{"formula": "N on Si's site with added H near the interface of HfO2 on Si(001)", "case": "8.2 Å into the Si from interface 2, the lower (001) face of Si against HfO2", "xc": "DFT-r2SCAN", "remark": "one site in one model; not checked against measurements", "Eb(H) at constant q = +1 (vs. free H atom, Eb > 0 means bound) [eV]": 2.34}
{"formula": "H-decorated P_Si near the (001) Si–Si3N4 interface", "case": "9.3 angstroms inside the silicon from interface 1", "xc": "DFT-HSE06", "remark": "one site in one model; the passivant doesn't stay bonded at the defect; not checked against measurements", "energy required to remove H as a free atom with EF at the top of the Si valence band [eV]": 1.04}
{"formula": "As on Ga's site with added H near the interface of Al2O3 on cation-terminated In0.5Ga0.5As(001)", "case": "depth 9.3 Å in In0.5Ga0.5As from interface 2, between its lower cation-terminated (001) face and Al2O3", "xc": "HISS", "remark": "one site in one model; not checked against measurements", "Eb(H) at constant q = 0 (vs. free H atom, Eb > 0 means bound) [eV]": 1.89}
{"formula": "N on C's site with added H near the interface of nitrided SiO2 on the polar faces of 4H-SiC", "case": "depth 1.4 Å into 4H-SiC measured from interface 1, the (0001) Si face of 4H-SiC facing nitrided SiO2", "xc": "DFT-HSE06", "remark": "one site in one model; its depth differs with its charge; not checked against measurements", "Eb(H) at constant q = +1 (vs. free H atom, Eb > 0 means bound) [eV]": 0.36, "Eb(H) (free-atom reference, EF = EV of 4H-SiC, positive if bound) [eV]": 3.20, "H binding energy Eb (free-atom reference, positive if bound, EF at 4H-SiC midgap) [eV]": 1.64}
{"formula": "W replacing Ga, plus added H, near the interface of an amorphous SiO2 layer on amorphous InGaZnO4", "case": "in the amorphous InGaZnO4, 0.3 Å away from interface 1", "xc": "DFT-r2SCAN", "remark": "one site in one model; the passivant doesn't stay bonded at the defect; includes a wider rearrangement of the stack; not checked against measurements", "Eb(H) at constant q = +1 (vs. free H atom, Eb > 0 means bound) [eV]": 2.26}
{"formula": "an O vacancy with added H near the interface of amorphous ZrO2 on amorphous Al2O3", "case": "0.6 Å into the amorphous ZrO2 from interface 1", "xc": "DFT-r2SCAN", "remark": "one site in one model; not checked against measurements", "Eb(H) at constant q = 0 (vs. free H atom, Eb > 0 means bound) [eV]": 2.85, "binding energy Eb referenced to an isolated H atom, positive for a bound state, for the Fermi level at the conduction band minimum of amorphous ZrO2 [eV]": 2.85}
{"formula": "C on Ga's site with added H near the interface of Al2O3 on GaN(0001)", "case": "3.3 Å into the GaN from its (0001) gallium-face interface with Al2O3 (interface 1)", "xc": "DFT-HSE06", "remark": "one site in one model; includes a wider rearrangement of the stack; an unsure charge correction; the passivant doesn't stay bonded at the defect; not checked against measurements", "Eb(H) at constant q = +5 (vs. free H atom, Eb > 0 means bound) [eV]": 2.95, "Eb(H) at constant q = +4 (vs. free H atom, Eb > 0 means bound) [eV]": 3.06, "Eb(H) at constant q = +3 (vs. free H atom, Eb > 0 means bound) [eV]": 1.93, "binding energy (BE) relative to gas-phase atomic H (EF − E_VBM = 0 in GaN, positive means bound) [eV]": 3.06}
{"formula": "N replacing O, plus added H, near the interface of an amorphous Al2O3 layer on amorphous InGaZn4O7", "case": "in the amorphous InGaZn4O7, 6.4 Å away from interface 1", "xc": "HISS", "remark": "one site in one model; a nearby site is lower; a lower state of another sort isn't counted; includes a wider rearrangement of the stack; not checked against measurements", "Eb(H) at constant q = +5 (vs. free H atom, Eb > 0 means bound) [eV]": 4.05, "detachment energy of hydrogen as a free atom when the Fermi level lies at midgap of amorphous InGaZn4O7 [eV]": 4.05}
{"formula": "missing O atom with H added, near the boundary of amorphous HfO2 on amorphous SiO2 (model 2)", "case": "in the amorphous HfO2, 0.3 Å away from interface 1", "xc": "HISS", "remark": "one site in one model; not checked against measurements", "Eb(H) at constant q = +1 (vs. free H atom, Eb > 0 means bound) [eV]": 4.08, "Eb(H) at constant q = 0 (vs. free H atom, Eb > 0 means bound) [eV]": 1.76, "binding energy Eb referenced to an isolated H atom, positive for a bound state, for the Fermi level at the conduction band minimum of amorphous HfO2 [eV]": 3.63}
{"formula": "N replacing O, plus added H, near the interface of an amorphous Al2O3 layer on amorphous In3GaZn2O8", "case": "in the amorphous In3GaZn2O8, 6.9 Å away from interface 1", "xc": "HISS", "remark": "one site in one model; includes a wider rearrangement of the stack; an unsure charge correction; its depth differs with its charge; not checked against measurements", "Eb(H) at constant q = +5 (vs. free H atom, Eb > 0 means bound) [eV]": 4.19, "energy gain on capture of a free H atom (positive if bound), Fermi level at the a-In3GaZn2O8 valence band maximum [eV]": 6.17, "detachment energy of hydrogen as a free atom when the Fermi level lies at midgap of amorphous In3GaZn2O8 [eV]": 4.57}
{"formula": "O-vacancy center plus extra H in the near-interface region of the GeO2/Ge(001) structure", "case": "in the amorphous GeO2, 0.4 Å away from interface 1", "xc": "DFT-HSE06", "remark": "one site in one model; the passivant doesn't stay bonded at the defect; not checked against measurements", "Eb(H) at constant q = +2 (vs. free H atom, Eb > 0 means bound) [eV]": 1.84, "Eb(H) at constant q = 0 (vs. free H atom, Eb > 0 means bound) [eV]": 2.15, "Eb(H) at constant q = -1 (vs. free H atom, Eb > 0 means bound) [eV]": 3.02, "BE relative to gas-phase atomic H (EF = (EC + EV)/2 of Ge, positive = favorable binding) [eV]": 2.35, "H binding energy with respect to the isolated atom, Fermi energy at the conduction-band edge of Ge (positive if binding is favourable) [eV]": 2.68}
{"formula": "V_O–H complex near the SiO2/polar GaN interface", "case": "2.5 Å inside the a-SiO2 layer, measured from interface 1 with the Ga-face (0001) of GaN", "xc": "DFT-HSE06", "remark": "one site in one model; not checked against measurements", "Eb(H) at constant q = 0 (vs. free H atom, Eb > 0 means bound) [eV]": 1.66}